Task: estimate the PET-MAD-S 1.6 (machine-learned potential) result for Al4 Cu1 W1 (I4/mmm).
Answer: G_Hill 53.92 GPa, E_VRH 137.7 GPa, c11 122.5 GPa, c12 90.09 GPa, c13 68.73 GPa and c33 255.0 GPa

Task: estimate the MACE-MPA-0 (machine-learned potential) result for Pt1 W1 (Pmma).
Answer: G_Hill 136.3 GPa, E_VRH 358.4 GPa, maximum zone-centre vibrational frequency of the computational cell 145.0 cm⁻¹, Voigt-Reuss-Hill Poisson ratio ν_VRH 0.315, polycrystalline longitudinal sound velocity 4.963 km s⁻¹ and transverse wave speed cT in a polycrystalline solid 2.581 km s⁻¹

Q: What does SevenNet-l3i5 (machine-learned potential) give for In1 Sc1 Se2 (R3m)?
A: The G_Hill is 12.02 GPa, the E_VRH is 32.01 GPa, the c11 is 55.85 GPa, the c12 is 20.86 GPa, the c13 is 20.81 GPa and the c33 is 48.95 GPa.

Q: What does SevenNet-l3i5+D3(BJ) (machine-learned potential) give for Au3 C6 Li1 Na2 (R32)?
A: The G_Hill is 16.53 GPa, the E_VRH is 43.66 GPa, the maximum zone-centre vibrational frequency of the computational cell is 1970 cm⁻¹, the LiAuC2–NaAuC2 mixing energy (P-6m2 endmembers as reference) is -4.726 meV/atom and the Voigt-Reuss-Hill Poisson ratio ν_VRH is 0.321.